Simulation summary

When the reaction Ti(N(CH3)2)2Cl2* → Ti(N(CH3)2)Cl2* + N(CH3)2* on Si/Ti-terminated C54-TiSi2(131) (axes a < b < c) is calculated with harmonic transition-state theory on rev-vdW-DF2 (remark: this method missed its lab check on barriers; it probably has a faster way to split), the 200 °C forward rate constant, log10(k/s⁻¹) is 8.0, the 300 °C forward rate constant, log10(k/s⁻¹) is 8.8, the 400 °C forward rate constant, log10(k/s⁻¹) is 9.4, the 300 °C reverse rate constant per site at unit coverages, log10(k/s⁻¹) is -1.5 and the log10 γ at 300 °C, γ = reaction probability per gas-surface collision is 0.0.

When an O atom (bonded to 3 Ga; 3.74 Å from the defect) at interstitial H (charge +1; as a hydroxyl; nearest metals Ga at 2.3 Å, Ga at 2.6 Å, In at 2.7 Å, Zn at 3.0 Å and Ga at 3.2 Å) in amorphous In-Ga-Zn-O (In:Ga:Zn = 1:4:1) is calculated with HSE06 on r2SCAN geometries (remark: such values missed their lab check; a learned potential made the glass), the ¹⁷O quadrupole coupling constant (C_Q) is 5.95 MHz.

We ran PBEsol on r2SCAN geometries on Mn diffusing interstitially in hafnium (space group P63/mmc, no. 194) (remark: the same calculation in r2SCAN missed its lab check) and found that its maximum saddle-point energy along the path, referenced to the guest atom on a substitutional site is 1.09 eV.

We ran DD-r2SCAN on the Pt(Zr) defect in monoclinic zirconia (space group P21/c, no. 14) (N↑ − N↓ equivalent to 1 μB at q = -3 and 0 μB at q = -4, higher-lying local minimum at q = -3) (remark: it has rearranged away from the named sites; one charge is never the lowest (negative U); such values missed their lab check) and found that its Eem^vert (e⁻ capture, initial q = -3) is 0.47 eV and its vertical defect-to-conduction-band transition energy, initial charge -4 is 3.26 eV.

We ran PBEsol ΔSCF on r2SCAN+rVV10 geometries on a Cl atom (bonded to In; one of 3 alike) of intact adsorbed InCl3 on (0001)-oriented crystalline SiO2 (α-quartz) with 9.7 geminal surface hydroxyls per nm² (adsorbed at an areal density of 0.70/nm²) (remark: not checked against measurements) and found that its chemical shift ΔEb of the chlorine 2p3/2 binding energy relative to chlorine bonded to indium in InCl3 vapour is -1.42 eV.

When the aqueous cleavage of the Si-O bond of Si(CH3)2-O in the ring Si(CH3)2O(SiH2O) (a cluster model of a low-k organosilicate) by water (in neat water with 3 additional explicit waters, associative route) is calculated with ωB97M-V/SMD//B3LYP-D4 (remark: this method missed its lab check; the change with temperature is unreliable), the ΔG‡ at 80 °C (maximum rise in G from the reactants or any prior minimum) is 62.0 kJ/mol, the log10 of the pseudo-first-order Eyring rate constant per bond in s⁻¹ at 80 °C in pure water is 3.7, the ΔG‡ at 160 °C (maximum rise in G from the reactants or any prior minimum) is 75.4 kJ/mol and the log10 of the pseudo-first-order Eyring rate constant per bond in s⁻¹ at 160 °C in pure water is 3.9.

When the (Ti(Ga)–Zn(Ga)) defect complex in monoclinic gallium oxide (charge +1, spin 1/2, on the Ga site with 4 O at a mean 1.84 Å and the Ga site with 6 O at a mean 2.00 Å, about C1 symmetry, nucleus: O with 2 Ga at 1.91 to 2.04 Å and 1 Zn at 1.99 Å, with the most spin) is calculated with HSE06, the smallest-magnitude principal value of the ¹⁷O hyperfine tensor is 44.7 MHz, the ¹⁷O HFC principal value Aii (second largest in magnitude) is 45.4 MHz, the largest-magnitude principal value of the ¹⁷O hyperfine tensor is -294 MHz and the A_iso^core(¹⁷O) is 97.4 MHz.

We ran r2SCAN+rVV10 on an In monomer on Pt(111) (remark: the program warned about an electronic state) and found that its minimum adatom–Pt distance at the TS of the lowest-barrier hop is 2.67 Å, its transition-state height above the clean surface's topmost atom, for the lowest-barrier hop is 2.27 Å, its Bader charge in the transition state (TS) of the easiest hop is 0.65 e and its absolute value of the Hirshfeld-projected spin moment on the adatom, easiest-hop TS is 0.00 Bohr magnetons.

When B out-diffusion at the Rh(100) surface (1.7 × 10¹⁴ B atoms/cm², migration from the most favorable site 2.15–4.3 Å deep to the most favorable one no deeper than 2.15 Å) is calculated with BEEF-vdW on rescaled rev-vdW-DF2 geometries (remark: not checked against measurements), the energy barrier for the entire pathway, neglecting zero-point vibrational energy is 1.83 eV.

We ran RPBE//r2SCAN+rVV10 on the reaction Sn* + 4 F* + 4 SiH4(g) → Sn vacancy + SnH4(g) + 4 SiH3F(g) at a top Sn atom (originally bonded to 6 F) on SnF4(001) (1.65 nm² cell) (remark: r2SCAN+rVV10 missed its lab check on which materials etch) and found that its energy of the overall reaction per atom removed is -1.23 eV.

When Ga on Al's site next to N on O's site in θ-Al2O3 (space group C2/m) (charge 0, spin 1/2, on the Al site with 4 O at a mean 1.77 Å and the O site with 3 Al at a mean 1.79 Å, about C1 symmetry, nucleus: O with 3 Al at 1.75 to 1.88 Å, 2.85 Å from the atom with the most spin) is calculated with HSE06, the smallest-magnitude principal value of the ¹⁷O hyperfine tensor is 0.05 MHz, the ¹⁷O HFC principal value Aii (second largest in magnitude) is 0.07 MHz, the largest-magnitude principal value of the ¹⁷O hyperfine tensor is -7.05 MHz and the A_iso^core(¹⁷O) is 1.66 MHz.

We ran r2SCAN with HSE06 band edges on Fe on La's site in hexagonal La2O3 (space group P-3m1) (remark: a further charge may be stable; this method missed its lab check) and found that its max. stable charge state q is 3 e.

When an N atom (in C8H21HfN2O; bonded to 2 C and Hf) of the adsorbed product of the step O-Hf(NEt2)3* + H2O → O-Hf(NEt2)2(OH)* + HNEt2 (earlier: Hf(NEt2)4 binds at O-H and loses NEt2 as HNEt2) on (-111)-oriented monoclinic HfO2 after surface hydroxylation (2.3 × 10¹⁴ terminal and 2.3 × 10¹⁴ bridging OH groups/cm²) (adsorbed at an areal density of 0.76/nm²) is calculated with r2SCAN ΔSCF on r2SCAN+rVV10 geometries (remark: not checked against measurements; the product may have lower forms), the N 1s binding-energy shift relative to gas-phase Hf(NEt2)4 (N bonded to 2 C and Hf) is 0.02 eV and the initial-state part of the N 1s shift (relative to N bonded to 2 C and Hf in gaseous Hf(NEt2)4) is 0.72 eV.

When N2H4* → NH2NH* + H* on Ru(0001) already carrying 9.8 × 10¹⁴ CO/cm² (lateral cell area: 1.02 nm²) is calculated with harmonic transition-state theory on r2SCAN+rVV10//rev-vdW-DF2 (remark: the same calculation in rev-vdW-DF2 missed its lab check on clean surfaces' barriers; any barrier to entering the layer is left out), the common logarithm of the reaction probability per surface collision from the gas phase at 300 °C, layer blocking not included is 0.0.

When N2O on Ir(111) with 1.9 preadsorbed MeCp ligands per nm² (lateral cell area: 1.61 nm²) is calculated with RPBE//rev-vdW-DF2 (remark: the same calculation in rev-vdW-DF2 missed its lab check on clean surfaces), the adsorption energy E_ads (negative = bound) is 0.12 eV.

We ran r2SCAN on HSE06 geometries on the (Mg(Al)–V(N)) defect complex in 2H-aluminum nitride (charge +1, spin 1/2, about Cs symmetry, nucleus: Al with 3 N at 1.83 to 1.85 Å, with the most spin, mean of 2 alike) (remark: the isotropic part lacks core polarization) and found that its ²⁷Al isotropic hyperfine coupling constant is 73.1 MHz and its b(²⁷Al) = (A∥ − A_iso)/2 is 13.5 MHz.

We ran rev-vdW-DF2 on SiH2I/TaSi2(10-12) (Si termination, N(CH3)2 precoverage 3.9 nm⁻²) (lateral cell area: 1.53 nm²) (remark: this method missed its lab check on clean surfaces; the surface itself rearranges; the layer rearranges into a higher form than its reference, and a lower one may exist; an adsorbed state may be short-lived) and found that its energy of formation from SiH4(g), HI(g) and H2(g) is -1.18 eV and its adsorption energy relative to that on the clean surface (positive = destabilized) is 0.59 eV.

We ran r2SCAN on HSE06 geometries on the (Ti(Hf)–V(O)) defect complex in hafnium silicate (space group I41/amd, no. 141) (charge -1, spin 1/2, about Cs symmetry, nucleus: O with 1 Si at 1.62 Å, 1 Hf at 2.09 Å and 1 Ti at 2.24 Å, 2.24 Å from the atom with the most spin, mean of 2 alike) and found that its quadrupolar coupling constant χ of oxygen-17 is -2.56 MHz and its integrated spin magnetization in the atom's Voronoi volume is 0.000 electrons.

We ran a mean-field microkinetic model on r2SCAN+rVV10//rev-vdW-DF2 (worse than guessing on published processes) on thermal ALD of NiSi2 on Si-terminated NiSi2(111) using Ni(Me-amd)2 followed by Si3H8 (doses: 10 Pa for 2 s then 100 Pa for 10 s, with 5 s purges, Me-amd: N,N'-dimethylacetamidinate) (remark: this model missed its lab check; growth from the precursor alone may be false; the precursor already loosens a ligand as it lands; the model has no sink for the precursor's carbon, so any that stays limits growth; no sign that the precursor is stable; saturation is unsure, as dense layers rebuild the surface) and found that its highest temperature of the ALD window, scanned from 50 to 400 °C is 200 °C.

When gaseous SeMe(tBu) (name: (tert-butyl)(methyl)selenium) is calculated with binary-encounter-Bethe (BEB) theory on G0W0 levels//ωB97X-D3(BJ) (remark: this method missed its lab check), the peak electron-impact TICS is 19.9 Å².

When CH3OH* dissociation to CH3O* + H* on Br/Mo(321) with 6.3 Br atoms/nm² (lateral cell area: 1.11 nm²) is calculated with optB88-vdW//rev-vdW-DF2 (remark: the same calculation in rev-vdW-DF2 missed its lab check on clean surfaces' barriers), the activation energy from the adsorbed reactant is 0.35 eV, the reverse activation energy relative to the separately adsorbed products is 1.71 eV and the transition-state destabilisation relative to the clean surface, both energies referenced to the gas (positive = less stable) is 0.28 eV.

When the (Al(Si)–Au(Si)) defect complex in diamond cubic silicon (space group Fd-3m, no. 227) (charge state 0, S = 1, approximately C_3v symmetry) is calculated with DD-PBE0 on HSE06 geometries (remark: the ground state is unsure), the combined contribution of all aluminum atoms to the net spin magnetisation is 0.03 electrons, the combined contribution of all gold atoms to the net spin magnetisation is 0.29 electrons and the combined contribution of all silicon atoms to the net spin magnetisation is 1.68 electrons.

We ran r2SCAN-D4//ωB97X-D3(BJ) on the gas-phase reaction Ru(chd)(CO)2 + Si(OH)2(OSiH3)2 → RuH(OSi(OH)(OSiH3)2)(chd)(CO)2 (second reactant: a molecular model of a geminal silanol; surface modeled: silica; chd: 1,3-cyclohexadiene) (remark: not checked against measurements; the new group bends back onto the metal, which a surface may not allow) and found that its reaction enthalpy ΔHr (298 K) is -56.4 kJ/mol.

When the recoil ejection of Ga from the surface of bare GaAs(110) (kick 25° from the outward normal at a random open azimuth to the Ga atom, which has 3 Ga-As bonds to the surface and lies 0.66 Å below the highest atom, 1.35 nm² cell at 0 K, one trajectory after a recoil of 6.752 eV) is calculated with r2SCAN molecular dynamics, the restoring force on the gallium atom at t = 13.66 fs is 2.23 eV/Å, the restoring force on the gallium atom at t = 27.91 fs is 2.28 eV/Å, the restoring force on the gallium atom at t = 44.15 fs is 0.99 eV/Å, the restoring force on the gallium atom at t = 61.7 fs is 0.74 eV/Å, the restoring force on the gallium atom at t = 80.5 fs is 0.91 eV/Å and the restoring force on the gallium atom at t = 104.86 fs is 0.87 eV/Å.

We ran PBEsol on Ru diffusion along the coincidence interface of Cu(111) with N-terminated WC-type TaN(0001) (matched at 4:3 surface cells, rotated by 30°, TaN strained by -0.6% and -0.6%) (remark: the same calculation in r2SCAN missed its lab check; an idealized interface) and found that its Ru–V pair migration energy along [-101] (Cu sites) is 1.49 eV and its Ru–V pair migration energy along [1-21] (Cu sites) is 1.49 eV.

When the Ni(Y) defect in cubic yttrium oxide (space group Ia-3, no. 206) (6-coordinate Y site, mean Y–O bond length 2.28 Å, spin-only moments 2 μB (charge -1) and 1 μB (charge -2), charge -1 in a higher-lying local minimum) is calculated with DD-r2SCAN (remark: from an extrapolated curve; such values missed their lab check), the E_rel (q = -2, from the q = -1 geometry) is 1.95 eV.

When a (001) superlattice composed of the perovskites BaTiO3 and BaSnO3 (3 and 1 cation planes in turn, stress-free, space group Amm2, pseudocubic axes a ≤ b) is calculated with LDA (remark: not checked against measurements; its symmetry isn't settled), the avg. Ti polar shift ∥ a is 0.114 Å, the polar displacement parallel to b averaged over titanium sites is 0.114 Å and the average polar displacement of Ti along c is 0.000 Å.

We ran r2SCAN on strontium and niobium co-doped tetragonal-phase HfO2 (P42/nmc), at 6.25% and 12.5% of cation sites, respectively (fully relaxed, single Hf26Nb4Sr2O64 SQS) (remark: not checked against measurements; the tetragonal cell is distorted, and is tetragonal only on average) and found that its smallest pseudocubic lattice constant is 5.080 Å, its second-longest pseudocubic lattice parameter is 5.106 Å and its length of the longest pseudocubic cell edge is 5.327 Å.

When Ni diffusion via vacancies in rhodium silicide (space group Pnma, no. 62) (Rh-substitutional, in a pair with V_Rh, axes chosen so that c > a > b) is calculated with r2SCAN, the nickel Bader net charge in the minimum-energy state is -0.19 e, the magnetic moment of Ni in the lowest-energy state is 0 Bohr magnetons, the ΔV_rel (ground state) is -8.4 Å^3, the minimum Ni-Si distance in the ground state is 2.36 Å and the minimum Ni-Rh distance in the ground state is 2.78 Å.

When the reaction Ru(tmm)(CO)3* → Ru(CH2C(CH)CH2)(CO)3* + H* on Al-terminated RuAl(100) precovered with 14.9 Al per nm² (1.61 nm² cell, tmm: trimethylenemethane) is calculated with harmonic transition-state theory on optB88-vdW//rev-vdW-DF2 (remark: the same calculation in rev-vdW-DF2 missed its lab check on clean surfaces' barriers; the surface itself rearranges; the layer is metastable; a lower path, on which other bonds change too, may exist; may be too fast, as any rise to the separated fragments isn't counted), the log10 γ at 300 °C, γ = reaction probability per gas-surface collision is -0.6.

We ran HISS on the (Cd(Ga)–Zn(Ga)) defect complex in hexagonal gallium nitride (N↑ − N↓ equivalent to 1 μB at q = -1 and 0 μB at q = -2, higher-lying local minimum at q = -2) (remark: the pair isn't bound at some charges; from an extrapolated curve; such barriers missed their lab check, and real ones can be far lower) and found that its ΔEb for hole capture, q = -2 (classical, from potential energy curves along the configuration coordinate) is 0.91 eV.

We ran r2SCAN ΔSCF on the (Al(B)–B(N)) defect complex in h-boron nitride (at the measured lattice, charge 0, atom: B with 2 B at 1.56 Å and 1 Al at 2.09 Å, part of the defect) (remark: such values missed their lab check, which had only other elements) and found that its ΔEB(B 1s) relative to the perfect crystal is -2.93 eV, its B 1s BE shift due to initial-state effects, relative to the perfect lattice is -1.87 eV and its final-state term of the B 1s CLS (referenced to the defect-free bulk) is -1.06 eV.